DFT results

| crystal | space group | case | theory | result |
|---|---|---|---|---|
| MoW3Se6Te2 | P3m1 | +1.5% isotropic strain within the (0001) plane | GLLB-SC | computed band gap 0.85 eV |
| Ni2AsBi | P-6m2 | -0.75% isotropic strain within the (0001) plane | PET-MAD-S 1.6 (machine-learned potential) | volume 16.6 Å³/atom |
| CoPtSi4 | R-3m | - | PET-OMat-S (machine-learned potential) | shear modulus (Hill average) 47.41 GPa; Young's modulus (Hill average) 129.7 GPa; elastic constant C11 232.9 GPa; elastic constant C12 124.8 GPa; elastic constant C13 134.3 GPa; elastic constant C33 217.6 GPa |
| LiC | Immm | +1.2% isotropic strain within the (001) plane | HSE06@PBE | computed band gap 4.63 eV |
| SnCl3 | P-31m | - | PBE+D3(BJ) | density of states at the Fermi level 1.271 states/eV per atom |
| NiO8Cl2 | - | two-dimensional crystal, biaxially strained in plane by -0.5% | DFT-PBEsol | largest spin moment on one atom 1.603 μB; energy relative to the unstrained cell 0.393 meV/atom; mean in-plane stress, positive in tension -0.272 N/m |
| HfSSe | P21/m | - | PBE+D3(BJ) | lattice constant a 5.972 Å; lattice constant b 3.660 Å; lattice constant c 6.324 Å; density 6.958 g/cm³; mean distance to the nearest neighbour 2.573 Å; β of the conventional cell 90.72 ° |
| TiScN2 | P3m1 | - | DFT-PBE | density of states within about 0.4 eV of the Fermi level 0.272 states/eV per atom |